hydroxylated (101) surface of α-cristobalite SiO₂, 4.9 OH nm⁻², all single silanols, reaction O-Zr(C5H5)(NMe2)2* + OH → O-Zr(C5H5)(NMe2)(OH)* + NMe2 (ligand's substitution by a radical; following O-H* + ZrCp(NMe2)3 → O-Zr(C5H5)(NMe2)2* + HNMe2; the grafted Zr is bonded to one O of the surface), 1.63 nm² supercell | r²SCAN+rVV10 | ΔE_ZPE of the overall reaction, from separated reactants to separated products 0.00 eV